We ran diffusion Monte Carlo on cohesion (with LDA's fixed nodes) on Mg3PN [Pm-3m] and found that its DMC cohesive energy is 3.43 eV atom⁻¹. We ran diffusion Monte Carlo on cohesion (with LDA's fixed nodes) on 24R-silicon carbide and found that its DMC cohesive energy is 6.54 eV atom⁻¹. In experiments on SiC (phase not stated), the cohesive energy is 6.34 eV per atom (bulk 3D crystal). When lithium nitrate [R-3c] is calculated with diffusion Monte Carlo on cohesion (with LDA's fixed nodes), the DMC cohesive energy is 3.79 eV atom⁻¹. When Ba9O24Sc2Si6 [R-3] is calculated with diffusion Monte Carlo on cohesion (with LDA's fixed nodes), the DMC cohesive energy is 6.227 eV atom⁻¹. When Cl7K3Mg2 [I4/mmm] is calculated with diffusion Monte Carlo on cohesion (with LDA's fixed nodes), the DMC cohesive energy is 3.54 eV atom⁻¹. When RbBSe3 [P21/c] is calculated with diffusion Monte Carlo on cohesion (with LDA's fixed nodes), the DMC cohesive energy is 3.61 eV atom⁻¹. We ran diffusion Monte Carlo on cohesion (with LDA's fixed nodes) on Ba4B2ON4 [Cmce] and found that its DMC cohesive energy is 5.27 eV atom⁻¹. When BaS3Te [Pnma] is calculated with diffusion Monte Carlo on cohesion (with LDA's fixed nodes), the DMC cohesive energy is 3.61 eV atom⁻¹. We ran diffusion Monte Carlo on cohesion (with LDA's fixed nodes) on Si2C2H3Cl5 [P-1] and found that its DMC cohesive energy is 4.07 eV atom⁻¹. We ran diffusion Monte Carlo on cohesion (with LDA's fixed nodes) on Ba2B10O17 [P-1] and found that its DMC cohesive energy is 6.66 eV atom⁻¹. We ran diffusion Monte Carlo on cohesion (with LDA's fixed nodes) on Al2CTe [I-42d] and found that its DMC cohesive energy is 4.57 eV atom⁻¹. When sodium magnesium fluoride [Pnma] is calculated with diffusion Monte Carlo on cohesion (with LDA's fixed nodes), the DMC cohesive energy is 4.58 eV atom⁻¹. When Ca5HP3 [P6_3/mcm] is calculated with diffusion Monte Carlo on cohesion (with LDA's fixed nodes), the DMC cohesive energy is 3.56 eV atom⁻¹. When Al3Si2P3 [R3m] is calculated with diffusion Monte Carlo on cohesion (with LDA's fixed nodes), the DMC cohesive energy is 4.14 eV atom⁻¹. When Cs3S3Sb [P2_13] is calculated with diffusion Monte Carlo on cohesion (with LDA's fixed nodes), the DMC cohesive energy is 3.16 eV atom⁻¹. When Cs2O [Fm-3m] is calculated with diffusion Monte Carlo on cohesion (with LDA's fixed nodes), the DMC cohesive energy is 2.49 eV atom⁻¹. In the lab, Cs2O (R-3m) shows a cohesive energy of 2.58 eV per atom (heats of formation). When Sr2Mg2P3 [C2/m] is calculated with diffusion Monte Carlo on cohesion (with LDA's fixed nodes), the DMC cohesive energy is 3.53 eV atom⁻¹. We ran diffusion Monte Carlo on cohesion (with LDA's fixed nodes) on Cl2Li5PS4 [Amm2] and found that its DMC cohesive energy is 3.58 eV atom⁻¹. When As3Mg2PSi2 [C2] is calculated with diffusion Monte Carlo on cohesion (with LDA's fixed nodes), the DMC cohesive energy is 3.52 eV atom⁻¹. When c-boron nitride is calculated with diffusion Monte Carlo on cohesion (with LDA's fixed nodes), the DMC cohesive energy is 6.83 eV atom⁻¹. In the lab, it shows a cohesive energy of 6.7 eV per atom (cubic, four-coordinate structure). When Mg4SeTe3 [P-4m2] is calculated with diffusion Monte Carlo on cohesion (with LDA's fixed nodes), the DMC cohesive energy is 3.211 eV atom⁻¹. When BaN2Si [Cmce] is calculated with diffusion Monte Carlo on cohesion (with LDA's fixed nodes), the DMC cohesive energy is 5.45 eV atom⁻¹. We ran diffusion Monte Carlo on cohesion (with LDA's fixed nodes) on Ca5N6Si2 [C2/m] and found that its DMC cohesive energy is 4.952 eV atom⁻¹. When CN2OSr2 [C2/c] is calculated with diffusion Monte Carlo on cohesion (with LDA's fixed nodes), the DMC cohesive energy is 5.44 eV atom⁻¹.